Computed values

Calculations on CoF3 (cobaltic fluoride) [C2/m, #12] (transition: Néel) with HSE06 fit to orders, Monte Carlo yield a T_N (HSE06, fit to magnetic configurations) of 386 K. In experiments on CoF3 (rhombohedral), the Néel temperature is 460 K (G-type).